Computed values

With r²SCAN, we obtain for monoclinic MnNbH7 (space group C2/c) a crystal density of 3.13 g/cm^3, an energy above the lowest-energy combination of other phases of 112 meV atom⁻¹ and a crystal binding energy relative to isolated atoms of 2.88 eV per atom.
With r²SCAN, we obtain for tetragonal Fe4Li2GeAs3 (space group P4mm) a highest magnetic moment on any atom of 2.78 μB, a net magnetization of 0.00 T, an absolute value of the spin polarization at E_F of 0.0 % and an energetic preference for ferromagnetism over the lowest-lying alternative ordering of -121 meV per magnetic atom.
Calculations on cubic Ni4MgCa (space group F-43m) with GGA-PBEsol yield a crystal density of 6.03 g/cm^3 and a total DOS at the Fermi energy of 1.31 per eV per atom.
With r²SCAN, we obtain for YCu2Si2 (space group I4/mmm) a formation energy of -0.63 eV per atom.
With r²SCAN, we obtain for LaPt2Sn2 (space group Pmmn) a formation energy of -0.91 eV per atom.
With HSE, we obtain for cubic Tl2GeF6 (space group Fm-3m) a calculated E_g of 6.03 eV.
Calculations on LuBi2O4Br (space group P4/mmm) with r2SCAN+rVV10 yield a crystal density of 9.11 g/cm^3, an energy above the lowest-energy combination of other phases of -59 meV atom⁻¹ and a crystal binding energy relative to isolated atoms of 5.03 eV per atom.
With HSE, we obtain for Li6AsTeI (space group Cmcm) a calculated E_g of 2.57 eV.